Calculated properties

R-3m Sb(0001) on Pm-3n Nb3Ge(111) | r²SCAN+rVV10 | W_sep: 2.20 J/m2 | shortest interatomic distance across the interface: 2.89 Å | junction contact potential: 0.359 eV
Fm-3m CaS(100) on Fdd2 PdF4(010), fit 3 | r²SCAN+rVV10 | W_sep: 3.40 J/m2 | shortest interatomic distance across the interface: 2.14 Å | interfacial dipole: -6.31 eV
R-3m KLaS2(10-14) on P63/mmc WSe2(0001), fit 2 | r²SCAN+rVV10 | W_sep: 0.339 J/m2 | shortest interatomic distance across the interface: 3.44 Å | interfacial dipole: -0.0896 eV
face-centered cubic Pt(100) deposited on rhombohedral NaInS2(10-14) | r²SCAN+rVV10 (remark: this method failed a lab check: work of separation) | W_sep: 1.80 J/m2
rhombohedral As(0001) deposited on tetragonal V3B2(201) | r²SCAN+rVV10 | W_sep: 2.19 J/m2 | shortest interatomic distance across the interface: 2.03 Å | junction contact potential: 0.129 eV
hexagonal Ta5N6(10-12) deposited on orthorhombic VB(111) | r²SCAN+rVV10 | W_sep: 4.08 J/m2 | shortest interatomic distance across the interface: 1.99 Å | junction contact potential: -1.30 eV
rhombohedral KNdTe2(0001) deposited on cubic Si(100), lattice match 3 | r²SCAN+rVV10 | W_sep: 0.444 J/m2 | shortest interatomic distance across the interface: 2.79 Å | interfacial dipole: -3.52 eV
trigonal SrMg2Sb2(10-11) deposited on orthorhombic BaZnF4(110) | r²SCAN+rVV10 | W_sep: 0.939 J/m2 | shortest interatomic distance across the interface: 1.89 Å | interfacial dipole: 0.0526 eV
cubic ZnGa2O4(110) deposited on cubic Ge(110), lattice match 2 | r²SCAN+rVV10 | W_sep: 1.41 J/m2 | shortest interatomic distance across the interface: 1.86 Å | interfacial dipole: -0.618 eV
hexagonal GaN(11-20) deposited on orthorhombic NdRhO3(100) | r²SCAN+rVV10 | W_sep: 1.89 J/m2 | shortest interatomic distance across the interface: 1.49 Å | interfacial dipole: 0.680 eV
3C-Ag(111) deposited on orthorhombic Ca2Si(011), lattice match 2 | r²SCAN+rVV10 (remark: this method failed a lab check: work of separation) | W_sep: 1.38 J/m2
tetragonal Sn(110) deposited on hexagonal Hf5Ge3(10-10) | r²SCAN+rVV10 | W_sep: 2.72 J/m2 | shortest interatomic distance across the interface: 2.71 Å | junction contact potential: 0.791 eV
monoclinic Te2O5(001) deposited on cubic GaP(110) | r²SCAN+rVV10 | W_sep: 1.29 J/m2 | shortest interatomic distance across the interface: 1.59 Å | interfacial dipole: 0.299 eV
F-43m AlAs(100) on Pm-3m KMgH3(100), fit 3 | r²SCAN+rVV10 | W_sep: 1.32 J/m2 | shortest interatomic distance across the interface: 1.62 Å
anti-ThCr2Si2-type Gd2BiO2(001) deposited on scheelite-type SrZnF4(001) | r²SCAN+rVV10 (remark: this method failed a lab check: work of separation) | W_sep: 2.45 J/m2
P63/mmc PdTe(10-10) on Fm-3m TiN(100) | r²SCAN+rVV10 | W_sep: 1.05 J/m2 | shortest interatomic distance across the interface: 2.81 Å | junction contact potential: 2.14 eV
tetragonal AgGaS2(101) deposited on 2H delafossite AgAlO2(10-10) | r²SCAN+rVV10 | W_sep: 0.776 J/m2 | shortest interatomic distance across the interface: 1.91 Å | interfacial dipole: 1.00 eV
hexagonal GaN(10-10) deposited on trigonal CaSb2O6(11-20), lattice match 2 | r²SCAN+rVV10 | W_sep: 2.71 J/m2 | shortest interatomic distance across the interface: 1.91 Å | interfacial dipole: -0.696 eV
cubic TaN(100) deposited on CsCl-type YAg(100) | r²SCAN+rVV10 | W_sep: 3.01 J/m2 | shortest interatomic distance across the interface: 2.33 Å | junction contact potential: -0.554 eV
NaCl-type PaAs(100) deposited on monoclinic AlNbO4(001) | r²SCAN+rVV10 (remark: this method failed a lab check: work of separation) | W_sep: 1.06 J/m2
Rh(001) on In2O3(0001) (corundum structure) | r²SCAN+rVV10 (remark: this method failed a lab check: a work of adhesion's change between two substrates) | W_sep: 1.59 J/m2 | Wad (capped at 2γ_metal): 1.59 J/m2 | equilibrium contact angle: 119 degrees
monoclinic CuAl(10-1) deposited on rhombohedral IrF3(0001) | r²SCAN+rVV10 (remark: this method failed a lab check: work of separation) | W_sep: 4.71 J/m2
body-centered cubic Na(110) deposited on orthorhombic GdAlO3(100) | r²SCAN+rVV10 (remark: this method failed a lab check: work of separation) | W_sep: 0.705 J/m2
C-terminated tungsten carbide-type MoC(0001) with a K(110) overlayer | r²SCAN+rVV10 | W_sep: 1.74 J/m2 | Wad (capped at 2γ_metal): 0.265 J/m2 | equilibrium contact angle: 0 degrees | interfacial separation: 2.17 Å
trigonal HfS2(0001) deposited on ilmenite-type CaSnO3(0001) | r²SCAN+rVV10 | W_sep: 0.352 J/m2 | shortest interatomic distance across the interface: 2.86 Å | interfacial dipole: 0.938 eV
Pbcn CaNb2O6(110) on F-43m ZnS(100), fit 2 | r²SCAN+rVV10 | W_sep: 0.666 J/m2 | shortest interatomic distance across the interface: 1.98 Å | interfacial dipole: -0.502 eV
monoclinic BiO2(100) deposited on hexagonal WSe2(0001) | r²SCAN+rVV10 | W_sep: 0.261 J/m2 | shortest interatomic distance across the interface: 3.42 Å | interfacial dipole: 0.0400 eV
tetragonal CoPt(001) deposited on cubic SiGe(110) | r²SCAN+rVV10 (remark: this method failed a lab check: work of separation) | W_sep: 3.74 J/m2
tetragonal ZnGa2Te4(100) deposited on tetragonal Cu2CdSiTe4(001) | r²SCAN+rVV10 | W_sep: 0.328 J/m2 | shortest interatomic distance across the interface: 2.59 Å | interfacial dipole: -0.380 eV
orthorhombic Cu3Ge(100) deposited on fcc Cu(111) | r²SCAN+rVV10 | W_sep: 2.99 J/m2 | shortest interatomic distance across the interface: 2.54 Å | junction contact potential: -0.0924 eV
P4/nmm LaCuOS(001) on Fd-3m Si(110), fit 4 | r²SCAN+rVV10 | W_sep: 1.74 J/m2 | shortest interatomic distance across the interface: 2.21 Å | interfacial dipole: -0.781 eV
rock-salt NbN(100) deposited on cubic Rb2O(100) | r²SCAN+rVV10 (remark: this method failed a lab check: work of separation) | W_sep: 0.366 J/m2